Computed values

CdHg3SSe2Te (Cm); LAK (remark: doubtful: it includes the strain energy of another functional's geometry); energy of mixing from Cd4SSe2Te and Hg4SSe2Te in the I-42m structure: 2.849 meV/atom
Cd2Hg2SSe2Te (C2); rVV10 (remark: doubtful: it includes the strain energy of another functional's geometry); energy of mixing from Cd4SSe2Te and Hg4SSe2Te in the I-42m structure: 3.496 meV/atom